Simulation summary

Task: estimate the PET-OMAD-S (machine-learned potential) result for Al<sub>2</sub>Os (I4/mmm).
Answer: atomic volume 13.8 Å³/atom

Q: What does SCAN give for SnZrGe<sub>2</sub>O<sub>8</sub> (Cmmm)?
A: The atomic volume is 10.9 Å³/atom.